Simulation summary

compound, space group, observed, method, result
orthorhombic B2 Fe5 Y1, Immm, -, r2SCAN meta-GGA, resistivity–mean free path product along the worst axis 16.1 ×10⁻¹⁶ Ω m²; spin polarization of the current 34 %
orthorhombic Ni1 Sn6 Tm2, Cmmm, -, r2SCAN meta-GGA, number of 5d electrons per thulium atom in filled states 2.3; barycentre of the filled part of the Tm 5d band referenced to the Fermi energy -2.39 eV; number of 3d electrons per nickel atom in filled states 8.9; barycentre of the filled part of the Ni 3d band referenced to the Fermi energy -2.13 eV; number of 5s electrons per tin atom in filled states 1.4; barycentre of the filled part of the Sn 5s band referenced to the Fermi energy -7.46 eV
monoclinic S3 Sr1 Te1, P21/m, -, r²SCAN+rVV10, number of 5s electrons per tellurium atom in filled states 1.9; barycentre of the filled part of the Te 5s band referenced to the valence band edge E_v -11.47 eV; number of 5p electrons per tellurium atom in filled states 3.0; number of 3p electrons per sulfur atom in filled states 4.9; barycentre of the filled part of the S 3p band referenced to the valence band edge E_v -2.35 eV
triclinic C12H8Cl5NO, P-1, -, r²SCAN+rVV10, E_hull 266 meV atom⁻¹; cohesive energy 4.80 eV per atom; crystallographic density D_x 1.81 g/cc
monoclinic Br1 Cl3 Se1, Cc, -, r²SCAN+rVV10, conduction-band density-of-states effective mass 2.5 m0; effective DOS N_c (T = 300 K) 9.8e+19 cm^-3; energy difference between the first and second conduction bands 0.00 eV; valence-band hole effective mass 2.0 m0; density of states effective mass of holes 2.0 m0; valence-band effective DOS at 300 K 6.9e+19 cm^-3
rhombohedral Ac1 B4 Cr3 O12, R32, -, r²SCAN+U, ab-plane hole mass 7.4 m0; c-axis hole effective mass 6.9 m0
monoclinic Cs2 S6 Sc2 U1, C2/m, -, r²SCAN+rVV10, Bader partial charge averaged over Cs sites 0.82 e; Bader partial charge averaged over Sc sites 1.88 e; Bader partial charge averaged over U sites 2.13 e; Bader partial charge averaged over S sites -1.25 e
monoclinic Ag3 Br2 Cl6 Ta1, C2/m, -, r²SCAN+rVV10, number of 4d electrons per silver atom in filled states 9.9; barycentre of the filled part of the Ag 4d band referenced to the valence band edge E_v -2.29 eV; number of 5d electrons per tantalum atom in filled states 3.3; number of 4p electrons per bromine atom in filled states 5.5; barycentre of the filled part of the Br 4p band referenced to the valence band edge E_v -2.21 eV; number of 3p electrons per chlorine atom in filled states 5.4
orthorhombic ordered Hf0.5Ti1.5N, Amm2, -, r2SCAN meta-GGA, volume-normalised absorption cross-section of a small spherical particle in water over 400–700 nm 15 μm²/μm³; volume-normalised absorption cross-section of a small spherical particle in water over 700–1350 nm 6.6 μm²/μm³
triclinic C18H17N3, P-1, -, HSE06 hybrid DFT, computed energy gap 2.31 eV
vaterite calcium carbonate (Ama2 model), -, "CaCO3 (R-3c): cohesive energy = 2849.3 kJ/mol, or 5.9062 eV per atom (298.15 K, enthalpy of atomisation at 298 K); CaCO3 (calcite, R-3c): density = 2.72 g/cm³ (from specific gravity)", r2SCAN meta-GGA, E_hull 46 meV atom⁻¹; cohesive energy 6.03 eV per atom; crystallographic density D_x 2.71 g/cc
hexagonal Al1 Au1 Li1, P63/mmc, -, r2SCAN meta-GGA, interband ε_2 at 0.5 eV 54; interband ε_2 at 0.75 eV 65; interband ε_2 at 1 eV 40; interband ε_2 at 1.25 eV 29; interband ε_2 at 1.5 eV 23; interband ε_2 at 2 eV 13